First-principles data

rev-vdW-DF2//r²SCAN+rVV10 predicts that Br$_2$ on fluorinated α-Al$_2$O$_3$(0001), bridging F density 15.3 × 10¹⁴ cm⁻² (associative (non-dissociative) adsorption at 0.73 nm⁻²) (remark: not checked against measurements) has an adsorption energy, negative when adsorption is favourable of -0.18 eV.